Calculated properties

crystal & space group & case & method & result \\
\hline
CuNi & Pmmn & -0.75% biaxial strain in the (001) plane & MACE-MPA-0 (machine-learned potential) & E_strained − E_unstrained 1.072 meV atom⁻¹; mean in-plane stress (negative in compression) -2.058 GPa \\
Ga₂In₆Se₅S₃ & Pm & -1.6% biaxial strain in the (001) plane & PET-OMat-S+D3(BJ) (machine-learned potential) & E_strained − E_unstrained 3.962 meV atom⁻¹; mean in-plane stress (negative in compression) -1.487 GPa \\
Mg₄H₂O₅ & P3̄m1 & +1% uniaxial strain along [1-100] & PET-OMAD-S+D3(BJ) (machine-learned potential) & E_strained − E_unstrained 0.672 meV atom⁻¹; σ (uniaxial, tension positive) 2.552 GPa \\
SnSiC2 & P3m1 & -0.75% biaxial strain in the (0001) plane & PBEsol & E_strained − E_unstrained 1.866 meV atom⁻¹; mean in-plane stress (negative in compression) -3.110 GPa \\
GaYInScN₄ & P2/m & +1.6% uniaxial strain along [100] & PBEsol & E_strained − E_unstrained 2.406 meV atom⁻¹; σ (uniaxial, tension positive) 4.178 GPa \\
Cd₂SSe & P3m1 & +0.5% uniaxial strain along [11-20] & Stillinger-Weber (force field) & E_strained − E_unstrained 0.187 meV atom⁻¹; σ (uniaxial, tension positive) 0.430 GPa \\
Bi₅Sb₃Se₁₂ & Pm & +5.4% shear strain between [100] and [010] & MACE-MPA-0+D3(BJ) (machine-learned potential) & E_strained − E_unstrained 6.129 meV atom⁻¹; σ_shear 1.299 GPa \\
TiO₂(B) & - & +1.5% uniaxial strain along [010], other dimensions held & Buckingham (force field) & E_strained − E_unstrained 2.829 meV atom⁻¹; σ (uniaxial, tension positive) 4.934 GPa \\
YLaO₃ & P3̄m1 & +3% biaxial strain in the (0001) plane & PBEsol & E_strained − E_unstrained 18.91 meV atom⁻¹; mean in-plane stress (negative in compression) 6.742 GPa \\
CdZnSn2O6 & R3 & +2.4% shear strain between [0001] and [11-20] & PBE & E_strained − E_unstrained 0.438 meV atom⁻¹; σ_shear 0.493 GPa \\
21R-SiC & - & +1.5% uniaxial strain along [1-100] & Tersoff (force field) & E_strained − E_unstrained 3.500 meV atom⁻¹; σ (uniaxial, tension positive) 7.379 GPa \\
WTiZnO₆ & Cm & -1% uniaxial strain along [100] & PET-OMat-S+D3(BJ) (machine-learned potential) & E_strained − E_unstrained 0.553 meV atom⁻¹; σ (uniaxial, tension positive) -1.478 GPa \\
InGa2Al2N5 & R3m & -2.4% biaxial strain in the (11-20) plane, other dimensions held & PET-OMat-S (machine-learned potential) & E_strained − E_unstrained 18.93 meV atom⁻¹; mean in-plane stress (negative in compression) -10.91 GPa \\
GaInAsSb & Cm & +1% biaxial strain in the (010) plane & PET-OMat-S (machine-learned potential) & E_strained − E_unstrained 1.653 meV atom⁻¹; mean in-plane stress (negative in compression) 0.869 GPa \\
YCuTe2 & P3m1 & +1.2% biaxial strain in the (10-10) plane & LDA & E_strained − E_unstrained 2.421 meV atom⁻¹; mean in-plane stress (negative in compression) 1.211 GPa \\
AlGaNAs & P3m1 & -3% biaxial strain in the (0001) plane, other dimensions held & PET-OMAD-S (machine-learned potential) & E_strained − E_unstrained 20.03 meV atom⁻¹; mean in-plane stress (negative in compression) -7.258 GPa \\
CdHgSe2 & R3m & -3% biaxial strain in the (0001) plane, other dimensions held & PBEsol & E_strained − E_unstrained 21.03 meV atom⁻¹; mean in-plane stress (negative in compression) -4.048 GPa \\
ZnHgS₂ & P3m1 & -3% uniaxial strain along [11-20] & Stillinger-Weber (force field) & E_strained − E_unstrained 4.960 meV atom⁻¹; σ (uniaxial, tension positive) -2.106 GPa \\
GaScO₃ & Pnma & -0.75% uniaxial strain along [001] & PBE & E_strained − E_unstrained 0.447 meV atom⁻¹; σ (uniaxial, tension positive) -1.763 GPa \\
Sn₄AuGd₂ & P4̄m2 & +2.4% uniaxial strain along [100] & SevenNet-l3i5 (machine-learned potential) & E_strained − E_unstrained 1.401 meV atom⁻¹; σ (uniaxial, tension positive) 0.722 GPa \\
Al₆GaAs₅Sb₂ & R3m & -0.8% biaxial strain in the (0001) plane & PET-OMat-S (machine-learned potential) & E_strained − E_unstrained 1.394 meV atom⁻¹; mean in-plane stress (negative in compression) -1.092 GPa \\
Ni₈PdPtFe₂ & Pm & -4.5% uniaxial strain along [001] & SevenNet-l3i5 (machine-learned potential) & E_strained − E_unstrained 10.11 meV atom⁻¹; σ (uniaxial, tension positive) -5.739 GPa \\
rock-salt ScN & Fm-3m & +1% uniaxial strain along [001] & MACE-MPA-0+D3(BJ) (machine-learned potential) & E_strained − E_unstrained 1.333 meV atom⁻¹; σ (uniaxial, tension positive) 3.739 GPa \\
kesterite ZnCu₂GeSe₄ & - & -2.25% biaxial strain in the (001) plane, other dimensions held & PET-OMat-S+D3(BJ) (machine-learned potential) & E_strained − E_unstrained 10.45 meV atom⁻¹; mean in-plane stress (negative in compression) -3.644 GPa \\